AuCu5Sn4Bi2 (P3m1), neutral Bi vacancy (next to 6 Cu), 36-atom cell by PBEsol => average DOS within approximately ±0.4 eV of the Fermi level 0.381 states/eV per atom
La₂AuZnSi₂ (P-6m2), potassium substitutional on lanthanum (K_La), 1 out of 8 by PBEsol => substitutional energy 2.33 eV
YCoGa (10-10) surface (P-62m), 11.9 Å thick by SOGGA => average DOS within approximately ±0.2 eV of the Fermi level 0.888 states/eV per atom
LaRu₂GeN (Cmcm) by PBEsol => volume per atom 15.9 A^3/atom
Mg₂Pd₄AuBi (11-20) surface (R-3m), 11.3 Å thick by HSE12s => calculated bandgap 0.00 eV
Ca₃SiO (Imma), chromium substitutional on calcium (Cr_Ca) (10-fold site), 16.7% Cr doping by Hartree-Fock (remark: doubtful: the cell isn't fully relaxed) => total spin moment ms of the cell 4 μ_B, maximum local spin moment 3.666 μ_B
MgSiO₃ post-perovskite (Cmcm), silver substitutional on magnesium (Ag_Mg), 1 out of 12 by PBEsol => total spin moment ms of the cell 1 μ_B, maximum local spin moment 0.405 μ_B
CsNaCuP (P2₁/m) by HSE06 => calculated largest energy gap near the Fermi level 1.373 eV, calculated ε(lowest unoccupied) − ε(highest occupied) 1.373 eV
HfSnPtS6, Sb substituting for Pt in a sheet, 1 in 4 by LDA (remark: doubtful) => work function Φ 5.97 eV
Y₂VIr₂Rh (C2/m) by PET-OMAD-S (machine-learned potential) => Hill shear modulus 63.62 GPa, Hill-averaged Young's modulus 169.1 GPa, highest Γ-point phonon frequency of the simulation cell 267.1 cm^-1, ΔE_mix vs. R-3m Y₂VIr₃ and R-3m Y₂VRh₃ 0.068 meV per atom, Poisson's ratio from the Hill-averaged bulk and shear moduli 0.329, longitudinal sound velocity vl (polycrystalline) 4.666 km/s
In₄PAs₂Sb (1 0 0) surface (I-42m), 12.3 Å thick by LDA (remark: doubtful: so small a gap may close between the k-points) => calculated bandgap 0.02 eV
In₂Al₃Sb₅ (Cm), tin substitutional on indium (Sn_In), 1 out of 6 by HSE06 (remark: doubtful: it includes the strain energy of another functional's geometry) => substitutional energy 1.27 eV
BaZn₃P₃ (Pm-3n), cadmium substitutional on zinc (Cd_Zn), 1 out of 12 by PBEsol => substitutional energy 0.58 eV
YFeAl₄ (0 0 1) surface (Pmma), 20.0 Å thick by r2SCAN+rVV10 => average DOS within approximately ±0.2 eV of the Fermi level 0.495 states/eV per atom
MgZn₃SSe₃ (11-20) surface (P3m1), 4.0 Å thick by HSE06 => average nearest-neighbor distance ⟨dNN⟩ 2.355 Å, film thickness measured between the outermost atomic centers 2.602 Å, closest atom–atom distance 2.261 Å
Fe₂AlB₂ (P4/mbm), lead substitutional on aluminum (Pb_Al), 1 out of 6 by r²SCAN => average DOS within approximately ±0.4 eV of the Fermi level 0.205 states/eV per atom, spin polarization near EF 4.47 %, total spin moment ms of the cell 18.56 μ_B, maximum local spin moment 1.667 μ_B
TiPt2S2Se4 (P-3m1), neutral Se vacancy (site 2 of 2), 36-atom cell, from the pure elements by r2SCAN+D3(BJ) => formation energy 2.00 eV
Mn₄CuAl₅ (P4/mmm), neutral aluminum-on-manganese antisite (Al_Mn) (site 2 of 2), vs. pure elements, 40 atoms/cell by PET-OMat-S (machine-learned potential) => formation energy 0.61 eV
Hf₅TiSi₆ (C2) by SevenNet-0 (machine-learned potential) => bulk elastic modulus 155 GPa
HfTiSnS6 (Cm), sheet, 2 layers by rVV10 => cleaving energy 0.40 J m⁻²
Ba₆Pd₂Zn (P-31m) by MACE-MPA-0 (machine-learned potential) => minimum optical phonon frequency ω_min at the Γ point (imaginary modes negative) 37.02 cm^-1
YbB₆ (1 1 0) surface (Pm-3m), 14.5 Å thick by r²SCAN => work function Φ 5.25 eV [experiment: YbB6 (Pm-3m): work function 3.13 eV (Richardson constant 2.5 A/cm2K2)]
Mg₈PSe₇ (Immm), dopants on nearby sites by r2SCAN+D3(BJ) (remark: doubtful: it includes the strain energy of another functional's geometry) => pair interaction energy (negative = attractive) -0.796 eV
Mg₄In₄Sn (I4/mmm), neutral tin self-interstitial (Snᵢ), vs. pure elements, 27 atoms/cell by rMS-RPBEl (remark: doubtful: it includes the strain energy of another functional's geometry) => formation energy 2.48 eV